## Ra₄AcIr₃O₁₂ (radium actinium iridium oxide) (C2/m)
r2SCAN meta-GGA results
electron DOS effective mass: 5.6 m₀
effective DOS Nc (T = 300 K): 3.4e+20 cm⁻³
energy separation to the next conduction band of the same spin: 0.63 eV
hole eff. mass: 3.5 m₀
hole DOS effective mass: 6.1 m₀
hole effective density of states (Nv) at room temperature: 3.8e+20 cm⁻³

## KCoCl₃ (potassium cobalt chloride) (P6₃/mmc)
r²SCAN+U results
electron DOS effective mass: 18 m₀
effective DOS Nc (T = 300 K): 1.9e+21 cm⁻³
energy separation to the next conduction band of the same spin: 0.00 eV
hole eff. mass: 3.0 m₀
hole DOS effective mass: 5.1 m₀
hole effective density of states (Nv) at room temperature: 2.9e+20 cm⁻³

## KEu(SeO4)2 (P-1)
r2SCAN meta-GGA results
electron DOS effective mass: 9.5 m₀
effective DOS Nc (T = 300 K): 7.4e+20 cm⁻³
energy separation to the next conduction band of the same spin: 0.00 eV
energy separation to the opposite-spin conduction band minimum: 3.90 eV
hole eff. mass: 17 m₀
hole DOS effective mass: 11 m₀

## chalcopyrite BeGeAs₂
r2SCAN meta-GGA results
electron DOS effective mass: 0.55 m₀
effective DOS Nc (T = 300 K): 1e+19 cm⁻³
energy separation to the next conduction band: 0.00 eV
hole eff. mass: 0.32 m₀
hole DOS effective mass: 0.89 m₀
hole effective density of states (Nv) at room temperature: 2.1e+19 cm⁻³

## La₆AmO₁₂ (lanthanum americium oxide) (R3̄)
r2SCAN meta-GGA results
electron DOS effective mass: 20 m₀
effective DOS Nc (T = 300 K): 2.3e+21 cm⁻³
energy separation to the next conduction band of the same spin: 1.08 eV
hole DOS effective mass: 23 m₀
hole effective density of states (Nv) at room temperature: 2.8e+21 cm⁻³
E(VB) − E(VB−1) in the spin channel of the valence-band maximum: 0.00 eV

## ordered Ba₁.₅Ca₀.₅Sn (Ibam)
r2SCAN meta-GGA results
electron DOS effective mass: 0.27 m₀
effective DOS Nc (T = 300 K): 3.5e+18 cm⁻³
energy separation to the next conduction band: 0.31 eV
hole eff. mass: 0.48 m₀
hole DOS effective mass: 0.64 m₀
hole effective density of states (Nv) at room temperature: 1.3e+19 cm⁻³

## TlAcSe₂O₈ (C2/m)
r2SCAN meta-GGA results
electron DOS effective mass: 0.66 m₀
effective DOS Nc (T = 300 K): 1.3e+19 cm⁻³
energy separation to the next conduction band: 1.04 eV
hole eff. mass: 4.9 m₀
hole DOS effective mass: 9.1 m₀
hole effective density of states (Nv) at room temperature: 6.9e+20 cm⁻³

## Rb₂SrNpS₄ (rubidium strontium neptunium sulfide) (P2/m)
r²SCAN+rVV10 results
electron DOS effective mass: 8.2 m₀
effective DOS Nc (T = 300 K): 5.9e+20 cm⁻³
energy separation to the next conduction band of the same spin: 0.00 eV
energy separation to the opposite-spin conduction band minimum: 0.96 eV
hole eff. mass: 2.4 m₀
hole DOS effective mass: 2.7 m₀